Cu3Ni2RhO6 (copper nickel rhodium oxide) (space group No. 12) / r2SCAN+U / calculated E_g: 0.00 eV